First-principles data

* triclinic CdPmF₅ (P-1): r²SCAN+rVV10 volume per atom 12.6 Å3/atom